DFT-r2SCAN predicts that ZrTaCr2O8 in Cmmm has a density of states N(E) averaged over approximately E_F ± 0.4 eV of 0.238 states/eV per atom, an electron spin polarization in an energy window around E_F of 99.99 % and a largest local spin magnetic moment μ_spin of 2.285 μ_B.
DFT-PBEsol predicts that the (001) facet of EuHfS3 in Pnma, No. 62 (t_film = 12.9 Å) has a largest local spin magnetic moment μ_spin of 6.745 μ_B.